Simulation summary

DFT-LDA predicts that Cl2 Li4 O1 [I4/mmm] has a formation energy per atom of -2.0 eV per atom. PBE0 gives bismuth oxyselenide [I4/mmm] (external pressure of 10 GPa) a calculated E_gap of 1.9 eV. GGA-PBEsol predicts that Ge1 Pb5 Sn2 [Pm] (+3% biaxial strain parallel to (001)) has a density of states within about 0.2 eV of the Fermi energy of 0.257 states/eV per atom and an average in-plane normal stress (+ tensile, − compressive) of 1.618 GPa. r²SCAN gives K6 O2 S1 [P-31m] (external pressure of 3 GPa) (remark: without LO-TO splitting) a highest optical phonon frequency at Γ of 344 1/cm. PET-MAD-S 1.6 (machine-learned potential) predicts that Cd1 F4 Rb2 [I4/mmm] has a compression modulus of 44 GPa. GGA-PBEsol gives Hg4Se2STe [Pm] a density of 7.936 g/cm3, a nearest-neighbor distance averaged over all atoms of 2.614 Å, a cell parameter a of 7.137 Å, a unit-cell parameter b of 4.352 Å, a lattice parameter c of 7.545 Å and an angle between the a and c axes of the conventional cell of 90.01 °. N12 gives Ag2 Au1 Sn1 [P4/mmm] (remark: without LO-TO splitting) a highest optical phonon frequency at Γ of 149 1/cm. GGA-PBEsol predicts that Ga4 Pd3 Y1 [P4/mmm] has a density of states within about 0.2 eV of the Fermi energy of 0.472 states/eV per atom. GGA-PBEsol predicts that Hg1 Mg1 Pb2 Te4 [P2/m] has a density of 7.980 g/cm3, a nearest-neighbor distance averaged over all atoms of 3.045 Å, a cell parameter a of 7.616 Å, a unit-cell parameter b of 4.374 Å, a lattice parameter c of 7.645 Å and an angle between the a and c axes of the conventional cell of 110.1 °. r²SCAN gives Br1 Cd1 Cl5 K1 Sb1 [P1] (remark: doubtful) an orientationally averaged effective hole mass (harmonic average) of 3.794 m_e. MACE-MPA-0 (machine-learned potential) predicts that Ba4 Ge1 O12 Sn3 [P1] has a GH of 26.13 GPa, a Young's modulus E in the Hill approximation of 67.01 GPa, a frequency of the highest optical mode at Γ in the computed cell of 716.8 1/cm, a ν (Hill average) of 0.282, a polycrystalline longitudinal sound velocity of 4.095 km s⁻¹ and a polycrystalline transverse sound velocity of 2.256 km s⁻¹. r²SCAN gives strontium magnesium molybdate [P-1] a wavenumber of the lowest-lying optical phonon at the Brillouin zone centre (negative if imaginary) of 33.52 1/cm.